Q: What does DFT (LDA) give for InCuPd2 [P3m1, #156]?
A: The volume per atom is 15.0 Å3/atom.